Simulation summary

We ran DFT (LDA) on a rutile cell of 8 TiO2 formula units in which germanium replaces 6 of the titanium atoms (quasi-random site occupation (one cell), zero-stress geometry) (remark: not checked against measurements) and found that its ΔE relative to 0.25 TiO2 (rutile) + 0.75 GeO2 (rutile) is 73.9 meV per formula unit.